Task: estimate the an optimally tuned hybrid (PBE-based, with a spin-orbit correction) result for stannite CuZn2InS4 [I-42m].
Answer: calculated Eg^dir − Eg (optimally tuned hybrid) 0.00 eV